DFT (r2SCAN) gives a missing oxygen atom near the interface of o-HfO2(100) on a-SiO2 (interface 2, 3.0 Å deep in orthorhombic HfO2, Hf coordination 4) (remark: one site in one model; the same calculation in HSE06 missed its lab check) an ε(0/-2) − E_VBM (orthorhombic HfO2) of 4.39 eV.